DFT results

crystal, case, theory, remark, result
"aqueous conversion of [V(C2O4)(H2O)4]⁺ (octahedral, triplet, ligand bound by 2 carboxyl O) to [V(C2O4)(H2O)5]⁺ (capped trigonal prismatic, triplet, ligand bound by 2 carboxyl O)", "balanced by liquid water; ligand, in any protonation state: oxalate", ωB97M-V/SMD//B3LYP-D4 with no outer waters, not checked against measurements, standard Gibbs free energy change at 25 °C 15.7 kJ mol⁻¹
AlCl3 adsorbed on Al-terminated θ-CuAl2(001) precovered with 2.2 Me-amd per nm², "1.83 nm² cell, Me-amd: N,N'-dimethylacetamidinate", optB88-vdW//rev-vdW-DF2, the same calculation in rev-vdW-DF2 missed its lab check on clean surfaces; the layer has a lower arrangement that the search missed; the clean surface's cell may differ in width, "E_ads − E_ads(clean surface), positive if weaker -0.54 eV"